First-principles data

r2SCAN+rVV10 gives Ba2ZnSbAs in P21/m a square root of the a-axis mean-square displacement of Ba at 298 K of 0.143 Å, an rms vibrational amplitude of Ba in the b direction at 298 K of 0.108 Å, an rms thermal displacement of Ba atoms parallel to c at 298 K of 0.116 Å, a square root of the a-axis mean-square displacement of Zn at 298 K of 0.119 Å, an rms vibrational amplitude of Zn in the b direction at 298 K of 0.124 Å and an rms thermal displacement of Zn atoms parallel to c at 298 K of 0.128 Å.